First-principles data

We ran DFT-PBEsol on NiPtMn$_{2}$ (I4/mmm) (remark: not the ground state; doubtful: it includes the strain energy of another functional's geometry) and found that its mixing energy relative to NiMn and PtMn in the P4/mmm structure is 10.27 meV atom⁻¹.